Calculated properties

Ca3WO6 (P21/c) | HSE06 hybrid DFT | shortest distance from W to its first shell of neighbours: 1.912 Å | longest distance from W to its first shell of neighbours: 1.931 Å
W<sub>2</sub>S<sub>3</sub> (#11) | r2SCAN meta-GGA | shortest distance from W to its first shell of neighbours: 2.340 Å | longest distance from W to its first shell of neighbours: 2.815 Å